Simulation summary

With r2SCAN+D3(BJ), we obtain for Bi substituting for Se (site 3 of 3) in In4Se3S [P63mc] (1 in 18) a unit-cell parameter a of 3.992 Å, a lattice parameter c of 33.71 Å, a doped-site bond distance d_avg, averaged over the 3 nearest neighbours of 2.888 Å and a ΔV_atom/V_atom of 0.951 %. With r2SCAN meta-GGA, we obtain for V substituting for Y (site 2 of 2) in YSi3 [I4/mmm] (1 in 8) a unit-cell parameter a of 7.172 Å, a lattice parameter c of 10.81 Å, a doped-site bond distance d_avg, averaged over the 12 nearest neighbours of 3.031 Å and a ΔV_atom/V_atom of -1.587 %. With HSE06 hybrid DFT, we obtain for monoclinic Cs2Al2P2S [C2/m, no. 12] a unit-cell parameter a of 13.12 Å, a lattice parameter b of 3.978 Å, a lattice parameter c of 8.752 Å, a theoretical density of 3.498 g cm⁻³, an average nearest-neighbour interatomic distance of 2.633 Å and an angle between the a and c axes of the conventional cell of 120.7 deg. With r2SCAN meta-GGA, we obtain for a Ga-on-In substitution (site 1 of 6) in trigonal In3N2As [P3m1, no. 156] (1 in 18) a unit-cell parameter a of 3.745 Å, a lattice parameter c of 18.77 Å, an average nearest-neighbor distance at the doped site of 1.954 Å and a ΔV_atom/V_atom of -1.319 %. Calculations on an Au-on-Pt substitution in hexagonal Pt2Ni3Cu5 [P-6m2, no. 187] (16.7% Au) with DFT (PBEsol) yield a unit-cell parameter a of 2.599 Å, a lattice parameter c of 20.74 Å, a doped-site bond distance d_avg, averaged over the 12 nearest neighbours of 2.654 Å and a ΔV_atom/V_atom of 0.618 %. With r2SCAN+D3(BJ), we obtain for a P-on-Se substitution (site 3 of 4) in monoclinic Sn5S6Se4 [Cm, no. 8] (1 in 8) a unit-cell parameter a of 13.35 Å, a lattice parameter b of 3.715 Å, a lattice parameter c of 14.47 Å, a doped-site bond distance d_avg, averaged over the 3 nearest neighbours of 2.609 Å and a ΔV_atom/V_atom of -2.067 %. Calculations on CaAu6Zn6 [C2/m] with r2SCAN meta-GGA yield a unit-cell parameter a of 10.35 Å, a lattice parameter b of 9.301 Å and a lattice parameter c of 5.184 Å. With DFT (PBEsol), we obtain for a (0001)-oriented film of metallic lithium (about 15 Å thick) a unit-cell parameter a of 3.057 Å, an average nearest-neighbour interatomic distance of 3.002 Å and a geometric thickness (center to center of the outermost atoms) of 12.26 Å. Calculations on tetragonal Mg3Ga2Si3N8 [P-4, no. 81] with r2SCAN meta-GGA yield a unit-cell parameter a of 4.512 Å and a lattice parameter c of 8.476 Å. Calculations on rhombohedral Cu8Al15NiO32 [R-3m, no. 166] with r2SCAN meta-GGA yield a unit-cell parameter a of 11.40 Å and a lattice parameter c of 14.05 Å. With r2SCAN meta-GGA, we obtain for tetragonal BeCdSe2 [I-42d, no. 122] a unit-cell parameter a of 5.739 Å and a lattice parameter c of 10.81 Å. Calculations on magnesium metasilicate post-perovskite [Cmcm, no. 63] with HSE06 hybrid DFT yield a unit-cell parameter a of 2.679 Å, a lattice parameter b of 9.085 Å and a lattice parameter c of 6.646 Å. With r2SCAN+D3(BJ), we obtain for trigonal ZrTa2Pt2Se10 [P3m1, no. 156] a unit-cell parameter a of 3.639 Å and a lattice parameter c of 29.69 Å. Calculations on an Al-on-Si substitution in trigonal TiSiC2 [P3m1, no. 156] (1 in 9) with r2SCAN meta-GGA yield a unit-cell parameter a of 3.247 Å, a lattice parameter c of 5.145 Å, a doped-site bond distance d_avg, averaged over the 4 nearest neighbours of 2.035 Å and a ΔV_atom/V_atom of 0.669 %. With r2SCAN meta-GGA, we obtain for Ta substituting for Zr (site 1 of 2) in Zr4ZnGaC2 [P-6m2] (1 in 16) a unit-cell parameter a of 3.313 Å, a lattice parameter c of 14.16 Å, a doped-site bond distance d_avg, averaged over the 3 nearest neighbours of 2.163 Å and a ΔV_atom/V_atom of -1.245 %. Calculations on a N-on-C substitution (next to 5 Hf and 1 Mo) in triclinic Hf3MoC4 [P-1, no. 2] (1 in 16) with r2SCAN meta-GGA yield a unit-cell parameter a of 3.217 Å, a lattice parameter b of 5.575 Å, a lattice parameter c of 5.583 Å, a doped-site bond distance d_avg, averaged over the 6 nearest neighbours of 2.306 Å and a ΔV_atom/V_atom of -0.221 %.